First-principles data

PBE0-D3(BJ)/SMD//B3LYP-D4 predicts that the aqueous cleavage of the Si-H bond of SiH(GeH3)2-H (a cluster model of SiGe) by HF (3 further explicit waters, etchant at 1 mol/L, associative path) (remark: this method missed its lab check; the change with temperature is unreliable) has a log10 of the per-bond transition state theory rate in s⁻¹ at 80 °C in 1 M etchant of -0.2.

r2SCAN-D4/SMD//B3LYP-D4 gives the silicon nitride wet-etch step in which water, aided by H<sub>2</sub>SO<sub>4</sub>, cleaves the Si-N bond of the model cluster Si(NH<sub>2</sub>)<sub>2</sub>(OH)-NHSiH<sub>3</sub> in aqueous solution (3 further explicit waters, etchant at 1 mol/L, its parts already together, associative path) (remark: this method missed its lab check; the change with temperature is unreliable; probably overstates the barrier, as another protonated group would leave first; ωB97M-V's Si-N barriers are far below those from measured etch rates) a base-10 logarithm of the per-bond Eyring rate in s⁻¹ at 80 °C and a pre-associated etchant concentration of 1 mol L⁻¹ of 6.6 and a base-10 logarithm of the per-bond Eyring rate in s⁻¹ at 160 °C and a pre-associated etchant concentration of 1 mol L⁻¹ of 7.9.

ωB97M-V/C-PCM//B3LYP-D4 predicts that the aqueous cleavage of the Si-N bond of Si(OH)2-NH in the ring Si(OH)2NH(SiH2NH)3 (a cluster model of silicon nitride) by HF with H3O⁺ (3 further explicit waters, etchant at 1 mol/L, its parts already together, associative path) (remark: this method missed its lab check; the change with temperature is unreliable; ωB97M-V's Si-N barriers are far below those from measured etch rates) has a base-10 logarithm of the per-bond Eyring rate in s⁻¹ at 80 °C and a pre-associated etchant concentration of 1 mol L⁻¹ of 7.4.

r2SCAN-D4/SMD//B3LYP-D4 predicts that Si-N bond breaking by HF(aq) in a cluster model of polysilazane or H-rich silicon nitride (SiH<sub>2</sub>(NH<sub>2</sub>)-NHSiH<sub>3</sub>) (3 further explicit waters, etchant at 1 mol/L, associative path) (remark: this method missed its lab check; the change with temperature is unreliable; probably overstates the barrier, as another protonated group would leave first; ωB97M-V's Si-N barriers are far below those from measured etch rates) has a log10 of the per-bond transition state theory rate in s⁻¹ at 80 °C in 1 M etchant of 5.3.

LC-ωPBE-D3(BJ)/SMD//B3LYP-D4 gives the reaction of H<sub>2</sub>SO<sub>4</sub> with Ga(OH)<sub>2</sub>(H<sub>2</sub>O)–AsH<sub>2</sub> (model compound for GaAs) that cleaves the Ga–As linkage in aqueous solution (3 further explicit waters, etchant at 1 mol/L, its parts already together, a path on which the metal first binds the new group) (remark: this method missed its lab check; the change with temperature is unreliable; the metal has fewer neighbors than in many solids, so may react far more easily than its film; the metal may hold too few waters; ωB97M-V's barriers on metals are below measured ones) a base-10 logarithm of the per-bond Eyring rate in s⁻¹ at 80 °C and a pre-associated etchant concentration of 1 mol L⁻¹ of 4.5 and a base-10 logarithm of the per-bond Eyring rate in s⁻¹ at 160 °C and a pre-associated etchant concentration of 1 mol L⁻¹ of 6.0.

r2SCAN-D4/SMD//B3LYP-D4 gives the reaction in which H<sub>2</sub>O<sub>2</sub> in water oxidizes the silicon–tin bond of the SiGeSn model cluster Si(OH)<sub>3</sub>-SnH<sub>3</sub> (3 further explicit waters, etchant at 1 mol/L, multistep oxidation) (remark: this method missed its lab check; the change with temperature is unreliable) a log10 of the per-bond transition state theory rate in s⁻¹ at 80 °C in 1 M etchant of 3.1.

LC-ωPBE-D3(BJ)/SMD//B3LYP-D4 gives the rupture of the Ge–H bond of the Ge model cluster GeH(GeH<sub>3</sub>)<sub>2</sub>–H by H<sub>3</sub>PO<sub>4</sub>(aq) (3 further explicit waters, etchant at 1 mol/L, direct path with no adduct) (remark: this method missed its lab check; the change with temperature is unreliable; ωB97M-V's barriers for Ge and SiGe are far above those from measured etch rates) a log10 of the per-bond transition state theory rate in s⁻¹ at 80 °C in 1 M etchant of -11.0 and a log10 of the per-bond transition state theory rate in s⁻¹ at 160 °C in 1 M etchant of -8.4.

LC-ωPBE-D3(BJ)/SMD//B3LYP-D4 gives oxidation by aqueous H<sub>2</sub>O<sub>2</sub> of the Ge–H bond in SiGe modeled as a Ge(SiH<sub>3</sub>)<sub>3</sub>–H cluster (3 further explicit waters, etchant at 1 mol/L, one-step oxidation) (remark: this method missed its lab check; the change with temperature is unreliable; B3LYP-D4 and ωB97M-V disagree, so the saddle may be misplaced; ωB97M-V's barriers for Ge and SiGe are far above those from measured etch rates) a log10 of the per-bond transition state theory rate in s⁻¹ at 80 °C in 1 M etchant of -15.7.